{"compound": "reaction Mo(CH2CHCH2)(Cp)* → Mo(CH2CHCH2)* + (Cp)* on Mo(111)", "method": "r²SCAN+rVV10//rev-vdW-DF2", "remark": "this method puts whole depositions too far uphill", "reaction energy (each species adsorbed separately) [eV]": -0.32}
{"compound": "the reaction CH3NC(CH3)NC* → CH2NC(CH3)NC* + H* on Ni(111)", "method": "rev-vdW-DF2", "C-H distance in the transition state (breaking bond) [Å]": 1.54, "magnitude of the transition state's imaginary frequency (rigid slab) [cm-1]": 986, "net Bader charge on the adsorbate in the transition state [e]": -0.64, "zero-point correction to the forward barrier [eV]": -0.19}
{"compound": "gas-phase ion-pair formation e⁻ + Te(NH2)(NEtMe) → Te(NEtMe)⁺ + NH2⁻ + e⁻", "method": "PBE0-D3(BJ)//ωB97X-D3(BJ)", "remark": "not checked against measurements; a ground state's spin is unsure", "thermochemical threshold energy at 0 K [eV]": 8.95}
{"compound": "amorphous In-Zn mixed oxide with a molar In-to-Zn ratio of 2:1", "system": "Zn atom (bonded to 4 O; to 5 O without the defect; 2.76 Å from the defect) at interstitial H (charge +1; as a hydroxyl; nearest metals In at 2.6 Å, In at 2.6 Å, Zn at 2.7 Å, Zn at 2.8 Å and Zn at 3.0 Å)", "method": "r2SCAN meta-GGA", "remark": "such values missed their lab check; a learned potential made the glass; includes a lasting rearrangement of the glass", "quadrupole coupling C_Q of ⁶⁷Zn [MHz]": -9.3, "field-gradient asymmetry η": 0.84}
{"compound": "the gas-phase reaction ZrCp2Me2 + HF → ZrCpMe2F + CpH", "method": "r²SCAN-D4//PBE0-D3(BJ)", "remark": "not checked against measurements", "reaction enthalpy at 298 K [kJ/mol]": -21.2}
{"compound": "surface step IrCl2* + H* → IrCl* + HCl* on the (111) face of iridium", "method": "rev-vdW-DF2", "Ir-Cl distance in the transition state (breaking bond) [Å]": 3.15, "Cl-H distance in the transition state (forming bond) [Å]": 1.32, "magnitude of the transition state's imaginary frequency (rigid slab) [cm-1]": 39, "net Bader charge on the adsorbate in the transition state [e]": -0.09, "zero-point correction to the forward barrier [eV]": -0.02}
{"compound": "the reaction Ru(acac)* + O* → Ru* + CH3C(O)2CHC(CH3)O* on Ru(10-11)", "system": "acac: acetylacetonate", "method": "RPBE//rev-vdW-DF2", "remark": "close to its periodic image, so may depend on the cell's size; the saddle is only one stage's, and another may be higher; the barrier may be too low, as DFT didn't follow the whole path; DFT didn't follow the whole path; the saddle is mainly another motion than the bond's breaking", "activation barrier from the separately adsorbed reactants [eV]": 1.98}
{"compound": "[NbO(OH)3(H2O)2](aq)", "system": "distorted coordination octahedron, total spin 0", "method": "ωB97M-V/SMD//B3LYP-D4 with no outer waters", "intrinsic atomic orbital charge on Nb [e]": 1.81, "mean intrinsic atomic orbital charge per hydroxide ligand [e]": -0.46, "intrinsic atomic orbital charge on the oxo ligand [e]": -0.71, "mean intrinsic atomic orbital charge per water ligand [e]": 0.14, "intrinsic atomic orbital charge on the most positive H [e]": 0.436}